Computed values

Q: What does ωB97X-D3(BJ) give for the gas-phase ligand exchange TiBr4 + Ga(CH3)3 → Ti(CH3)Br3 + Ga(CH3)2Br?
A: The reaction entropy at 298 K and 1 bar is 18.7 J/(mol K) and the zero-point contribution to the reaction enthalpy is -0.4 kJ/mol.

Q: What does HSE06 give for the nitrogen-nitrogen pair (NO–NO) in InGaZnO4 (P2/m) (Ga and Zn ordered in rows, charge +1, spin 1/2, on the O site with 2 Ga and 2 Zn at a mean 1.99 Å and the O site with 2 Ga and 2 Zn at a mean 1.99 Å, about C2h symmetry, nucleus: Ga with 3 O at 1.80 to 1.87 Å and 1 N at 1.85 Å, 1.85 Å from the atom with the most spin, mean of 2 alike)?
A: The quadrupole coupling eQVzz/h of ⁶⁹Ga is -22.2 MHz, the field-gradient asymmetry η is 0.47, the net spin on the atom (in its Voronoi cell) is 0.003 electrons, the net s spin on the atom (in its PAW sphere) is -0.003 electrons, the net p spin on the atom (in its PAW sphere) is -0.003 electrons and the net d spin on the atom (in its PAW sphere) is 0.005 electrons.

Q: What does r2SCAN ΔSCF on r2SCAN+rVV10 geometries give for an N atom (bonded to 2 C and Sn; one of 2 alike) of intact adsorbed Sn(NMe2)4 on pristine p(2×2)-reconstructed Ge(100) with buckled dimers (surface concentration Γ = 0.78 nm⁻²) (remark: its lab check passed, but had no case like this; at best metastable, as a reacted form is lower; less sure, as electrons probably drifted into a level that the hole pulls down)?
A: The core-level N 1s binding energy (from the vacuum level of the adsorbate-free surface, calibrated to one measured line) is 403.27 eV.

Q: What does PBEsol give for a single Ta adatom at a square-microfacet (A-type) step on the Ti(0001) surface (remark: the adatom is metastable, as it's lower once it enters or rearranges the surface; the program warned about an electronic state)?
A: The energy at the step's foot relative to the terrace is -1.000 eV.